Calculated properties

| crystal | symmetry | functional | remark | alloy formation enthalpy from the I4/mmm parent compounds Ba2MgS2Br2 and Sr2MgS2Br2 [meV/atom] |
|---|---|---|---|---|
| BaSr3Mg2S4Br4 | No. 38 | PET-MAD-S 1.6 (machine-learned potential) | doubtful: the cell and its end members may not have kept one structure | 2.615 |